First-principles data

1. Ba4MgSi2N6 in Fddd, (011) slab, Ba-terminated, with Ba and N beneath: r2SCAN meta-GGA outward displacement of the outermost Ba atoms relative to the slab centre -0.09 Å
2. Cs3CoCl5 in I4/mcm, (100) slab, Cs-terminated, with 2 Cl beneath: r2SCAN+U+rVV10 outward displacement of the outermost Cs atoms relative to the slab centre 0.03 Å
3. C6H5Br3Se in C2/c, (010) slab, terminated by a half layer of Br, with 2 Se beneath: r2SCAN+rVV10 outward displacement of the outermost Br atoms relative to the slab centre -0.16 Å
4. NiPt3 in P63/mmc, (10-10) surface, ending in 2 Pt over NiPt: r2SCAN meta-GGA outward displacement of the outermost Pt atoms relative to the slab centre -0.25 Å
5. AgMgAlF6 in P-31c, (10-10) slab, terminated by Mg (out of MgAl), with 2 F, 2 F, Al (out of MgAl) and 2 F beneath: r2SCAN meta-GGA outward displacement of the outermost Mg atoms relative to the slab centre -0.41 Å
6. FeV2O4 in I41/a, (110) surface, ending in half a plane of Fe over V2O4: r2SCAN+U outward displacement of the outermost Fe atoms relative to the slab centre -0.90 Å
7. Sc2GeO5 in C2/c, (110) slab, O-terminated, with Ge beneath: r2SCAN meta-GGA outward displacement of the outermost O atoms relative to the slab centre -0.19 Å
8. Tm3Os in Pnma, (010) slab, Tm-terminated, with TmOs beneath: r2SCAN meta-GGA outward displacement of the outermost Tm atoms relative to the slab centre -0.08 Å
9. Ge(SO3)2 in P21/c, (001) slab, terminated by a half layer of O, with S, O, O, Ge, O, O, S and 2 O beneath: r2SCAN meta-GGA outward displacement of the outermost O atoms relative to the slab centre 0.29 Å
10. Rb2PuO2Cl4 in C2/m, (001) slab, Rb-terminated, with O beneath: r2SCAN+rVV10 outward displacement of the outermost Rb atoms relative to the slab centre -0.16 Å
11. AuTe2Cl in Cmcm, (021) slab, Cl-terminated, with Te beneath: r2SCAN+rVV10 outward displacement of the outermost Cl atoms relative to the slab centre -0.29 Å
12. NbFeP in Pnma, (210) slab, P-terminated, with Nb beneath: r2SCAN meta-GGA outward displacement of the outermost P atoms relative to the slab centre 0.00 Å
13. Ca2PtZn6 in P-3m1, (10-10) slab, CaZn-terminated, with 2 Zn beneath: r2SCAN meta-GGA outward displacement of the outermost Ca atoms relative to the slab centre 0.03 Å, outward displacement of the outermost Zn atoms relative to the slab centre -0.45 Å
14. Ru2Al3 in I4/mmm, (001) slab, Al-terminated, with Ru beneath: r2SCAN meta-GGA outward displacement of the outermost Al atoms relative to the slab centre -0.07 Å
15. Ba2CePtO6 in Fm-3m, (110) slab, terminated by 2 O, with Ba2CePtO2 beneath: r2SCAN meta-GGA outward displacement of the outermost O atoms relative to the slab centre -0.24 Å
16. TiIrPtAl in I-4m2, (112) slab, TiIrPtAl-terminated, with TiIrPtAl beneath: r2SCAN meta-GGA outward displacement of the outermost Pt atoms relative to the slab centre -0.10 Å, outward displacement of the outermost Ir atoms relative to the slab centre -0.15 Å, outward displacement of the outermost Al atoms relative to the slab centre 0.05 Å, outward displacement of the outermost Ti atoms relative to the slab centre -0.01 Å